First-principles data

| compound | symmetry | observed | theory | remark | result |
|---|---|---|---|---|---|
| CoV3 | No. 223 | - | r²SCAN | - | max. phonon frequency 378 cm-1; DOS-weighted average phonon frequency ωav 234 cm-1; Debye temperature ΘD based on the mean phonon frequency ⟨ω⟩ 449 K; width of the largest phonon bandgap 0 cm-1; ZPVE 43.6 meV per atom; heat capacity per unit mass at constant volume and 298 K 0.422 J g⁻¹ K⁻¹ |
| Bi2EuCaCs2 | No. 115 | - | r²SCAN+rVV10 | - | max. phonon frequency 174 cm-1; highest zone-center longitudinal optical phonon frequency 168 cm-1; DOS-weighted average phonon frequency ωav 74 cm-1; Debye temperature ΘD based on the mean phonon frequency ⟨ω⟩ 142 K; width of the largest phonon bandgap 22 cm-1; ZPVE 13.8 meV per atom |
| D019 Co3W | - | - | r²SCAN | - | max. phonon frequency 314 cm-1; DOS-weighted average phonon frequency ωav 208 cm-1; Debye temperature ΘD based on the mean phonon frequency ⟨ω⟩ 399 K; width of the largest phonon bandgap 0 cm-1; ZPVE 38.7 meV per atom; heat capacity per unit mass at constant volume and 298 K 0.253 J g⁻¹ K⁻¹ |
| PbF4 | No. 139 | - | r²SCAN+rVV10 | - | max. phonon frequency 635 cm-1; highest zone-center longitudinal optical phonon frequency 635 cm-1; DOS-weighted average phonon frequency ωav 241 cm-1; Debye temperature ΘD based on the mean phonon frequency ⟨ω⟩ 463 K; width of the largest phonon bandgap 193 cm-1; ZPVE 44.9 meV per atom |
| NbMnF6 | No. 2 | - | r²SCAN+U | - | max. phonon frequency 663 cm-1; highest zone-center longitudinal optical phonon frequency 663 cm-1; DOS-weighted average phonon frequency ωav 253 cm-1; Debye temperature ΘD based on the mean phonon frequency ⟨ω⟩ 485 K; width of the largest phonon bandgap 0 cm-1; ZPVE 47.0 meV per atom |
| Cs2CoS2 | Ibam | - | r²SCAN+rVV10 | - | max. phonon frequency 316 cm-1; highest zone-center longitudinal optical phonon frequency 316 cm-1; DOS-weighted average phonon frequency ωav 137 cm-1; Debye temperature ΘD based on the mean phonon frequency ⟨ω⟩ 264 K; width of the largest phonon bandgap 80 cm-1; ZPVE 25.6 meV per atom |
| spinel MgLu2Se4 | - | - | r²SCAN+rVV10 | - | max. phonon frequency 295 cm-1; highest zone-center longitudinal optical phonon frequency 295 cm-1; DOS-weighted average phonon frequency ωav 145 cm-1; Debye temperature ΘD based on the mean phonon frequency ⟨ω⟩ 278 K; width of the largest phonon bandgap 38 cm-1; ZPVE 26.9 meV per atom |
| CrB-type YSi | No. 63 | - | r²SCAN | - | max. phonon frequency 340 cm-1; DOS-weighted average phonon frequency ωav 208 cm-1; Debye temperature ΘD based on the mean phonon frequency ⟨ω⟩ 399 K; width of the largest phonon bandgap 39 cm-1; ZPVE 38.7 meV per atom; heat capacity per unit mass at constant volume and 298 K 0.389 J g⁻¹ K⁻¹ |
| TiYSbO6 | No. 149 | - | r²SCAN | - | max. phonon frequency 731 cm-1; highest zone-center longitudinal optical phonon frequency 731 cm-1; DOS-weighted average phonon frequency ωav 379 cm-1; Debye temperature ΘD based on the mean phonon frequency ⟨ω⟩ 726 K; width of the largest phonon bandgap 9 cm-1; ZPVE 70.4 meV per atom |
| cubic antiperovskite Ca3GeO | Pm-3m | - | r²SCAN | has imaginary modes; may be too low, without LO-TO splitting | max. phonon frequency 436 cm-1 |
| chalcopyrite InAgSe2 | No. 122 | Debye temperature 138 K (chalcopyrite, single crystal) | r²SCAN+rVV10 | - | max. phonon frequency 228 cm-1; highest zone-center longitudinal optical phonon frequency 228 cm-1; DOS-weighted average phonon frequency ωav 123 cm-1; Debye temperature ΘD based on the mean phonon frequency ⟨ω⟩ 236 K; width of the largest phonon bandgap 15 cm-1; ZPVE 22.8 meV per atom |
| chalcopyrite NaPN2 | No. 122 | - | r²SCAN | - | max. phonon frequency 1202 cm-1; highest zone-center longitudinal optical phonon frequency 1202 cm-1; DOS-weighted average phonon frequency ωav 513 cm-1; Debye temperature ΘD based on the mean phonon frequency ⟨ω⟩ 984 K; width of the largest phonon bandgap 160 cm-1; ZPVE 95.4 meV per atom |
| GaRbSbH | No. 156 | - | r²SCAN+rVV10 | - | max. phonon frequency 1679 cm-1; highest zone-center longitudinal optical phonon frequency 1677 cm-1; DOS-weighted average phonon frequency ωav 343 cm-1; Debye temperature ΘD based on the mean phonon frequency ⟨ω⟩ 657 K; width of the largest phonon bandgap 821 cm-1; ZPVE 63.7 meV per atom |
| MgV5O12 | P1 | - | r²SCAN+U | - | max. phonon frequency 1014 cm-1; highest zone-center longitudinal optical phonon frequency 1007 cm-1; DOS-weighted average phonon frequency ωav 399 cm-1; Debye temperature ΘD based on the mean phonon frequency ⟨ω⟩ 765 K; width of the largest phonon bandgap 63 cm-1; ZPVE 74.1 meV per atom |
| scheelite-type UGeO4 | - | - | r²SCAN+U | - | max. phonon frequency 793 cm-1; highest zone-center longitudinal optical phonon frequency 791 cm-1; DOS-weighted average phonon frequency ωav 363 cm-1; Debye temperature ΘD based on the mean phonon frequency ⟨ω⟩ 696 K; width of the largest phonon bandgap 88 cm-1; ZPVE 67.5 meV per atom |
| Na2Mg2P3O9N | P213 | - | r²SCAN | - | max. phonon frequency 1215 cm-1; highest zone-center longitudinal optical phonon frequency 1214 cm-1; DOS-weighted average phonon frequency ωav 486 cm-1; Debye temperature ΘD based on the mean phonon frequency ⟨ω⟩ 933 K; width of the largest phonon bandgap 127 cm-1; ZPVE 90.5 meV per atom |
| normal spinel Ga2MnO4 | - | - | r²SCAN+U | - | max. phonon frequency 705 cm-1; DOS-weighted average phonon frequency ωav 362 cm-1; Debye temperature ΘD based on the mean phonon frequency ⟨ω⟩ 694 K; width of the largest phonon bandgap 40 cm-1; ZPVE 67.3 meV per atom; heat capacity per unit mass at constant volume and 298 K 0.516 J g⁻¹ K⁻¹ |
| TiNiTeO6 | No. 163 | - | r²SCAN+U | - | max. phonon frequency 727 cm-1; highest zone-center longitudinal optical phonon frequency 726 cm-1; DOS-weighted average phonon frequency ωav 400 cm-1; Debye temperature ΘD based on the mean phonon frequency ⟨ω⟩ 767 K; width of the largest phonon bandgap 16 cm-1; ZPVE 74.3 meV per atom |
| CrZnKF6 | No. 163 | - | r²SCAN+U | - | max. phonon frequency 588 cm-1; DOS-weighted average phonon frequency ωav 273 cm-1; Debye temperature ΘD based on the mean phonon frequency ⟨ω⟩ 524 K; width of the largest phonon bandgap 54 cm-1; ZPVE 50.8 meV per atom; heat capacity per unit mass at constant volume and 298 K 0.700 J g⁻¹ K⁻¹ |
| Hg3B2O6 | No. 167 | - | r²SCAN+rVV10 | - | max. phonon frequency 1360 cm-1; highest zone-center longitudinal optical phonon frequency 1360 cm-1; DOS-weighted average phonon frequency ωav 457 cm-1; Debye temperature ΘD based on the mean phonon frequency ⟨ω⟩ 877 K; width of the largest phonon bandgap 297 cm-1; ZPVE 85.0 meV per atom |
| Ga4As3N | P-43m | - | r²SCAN | may be too low, without LO-TO splitting | max. phonon frequency 491 cm-1 |
| RuSrSbO6 | No. 149 | - | r²SCAN | - | max. phonon frequency 687 cm-1; highest zone-center longitudinal optical phonon frequency 678 cm-1; DOS-weighted average phonon frequency ωav 369 cm-1; Debye temperature ΘD based on the mean phonon frequency ⟨ω⟩ 708 K; width of the largest phonon bandgap 97 cm-1; ZPVE 68.6 meV per atom |
| CoYSr3O6 | No. 167 | - | r²SCAN+U | - | max. phonon frequency 591 cm-1; highest zone-center longitudinal optical phonon frequency 590 cm-1; DOS-weighted average phonon frequency ωav 304 cm-1; Debye temperature ΘD based on the mean phonon frequency ⟨ω⟩ 583 K; width of the largest phonon bandgap 0 cm-1; ZPVE 56.5 meV per atom |
| LaKTe2 | No. 166 | - | r²SCAN+rVV10 | - | max. phonon frequency 165 cm-1; highest zone-center longitudinal optical phonon frequency 165 cm-1; DOS-weighted average phonon frequency ωav 97 cm-1; Debye temperature ΘD based on the mean phonon frequency ⟨ω⟩ 185 K; width of the largest phonon bandgap 0 cm-1; ZPVE 18.0 meV per atom |